Simulation summary

We ran SevenNet-l3i5 (machine-learned potential) on a neutral vacancy on the Cl sublattice (VCl) in KTlCl2 in P4/mmm (vs. pure elements, 32 atoms/cell) and found that its E_f is 1.95 eV.
We ran vdW-DF2 on a neutral vacancy on the C sublattice (VC) in Sc3C in R-3m (36-atom cell, Sc-rich growth conditions) (remark: doubtful: it includes the strain energy of another functional's geometry) and found that its E_f is 0.29 eV.